Simulation summary

formula & space group & case & functional & result \\
\hline
ordered In$_{0.5}$Al$_{0.5}$Bi & P4/nmm & - & r2SCAN+rVV10 & calculated density 7.87 g/cm^3; formation energy with respect to competing phases 141 meV/atom; cohesive energy 2.75 eV/atom; N(E$_F$) 0.32 per eV per atom \\
Y$_2$CoVN$_4$ & Pc & - & r2SCAN meta-GGA & ΔH$_f$ -1.1 eV/atom \\
ScZr$_3$N$_5$ & P$\bar{1}$ & - & r2SCAN meta-GGA & ΔH$_f$ -1.9 eV/atom \\
ZnWSiN$_4$ & Cmcm & - & r2SCAN meta-GGA & average volume per atom 10 Å3/atom \\
AlNb2N3 & P63/mmc & (10-12) surface & r2SCAN meta-GGA & E$_{vac}$ − E$_F$ 4.8 eV \\
Co$_2$IrAl$_4$ & P4/mmm & - & r2SCAN meta-GGA & calculated density 7.41 g/cm^3; formation energy with respect to competing phases 102 meV/atom; cohesive energy 5.00 eV/atom; N(E$_F$) 0.32 per eV per atom \\
Mg3B6C8 & P21 & - & r2SCAN meta-GGA & computed bandgap energy 1.0 eV \\
B1 LaSb & - & - & r2SCAN meta-GGA & elastic shear modulus 33 GPa; Young's modulus 82 GPa \\